First-principles data

formula, symmetry, case, method, remark, excess energy with respect to bulk at 0 K [eV per atom], excess energy normalized by the nominal surface area at 0 K [J/m^2]
AlIr, Pm-3m, "freestanding [100]-oriented nanowire, 0.59 nm in diameter,, 6 atoms per repeat, as Al3Ir3", RPBE on rescaled r2SCAN geometries, not checked against measurements, 1.356, 2.31